Simulation summary

formula, system, theory, phonon frequency below which 50% of the heat is carried for a grain size of 100 nm [1/cm], phonon frequency below which 90% of the heat is carried for a grain size of 100 nm [1/cm]
double perovskite WCoBa2O6, at 600 K, r2SCAN+U, 79, 395